First-principles data

According to DFT-HSE06, rhombohedral Au3TiTa3O11 (R-3c, rhombohedral) has a calculated least direct gap of 2.14 eV.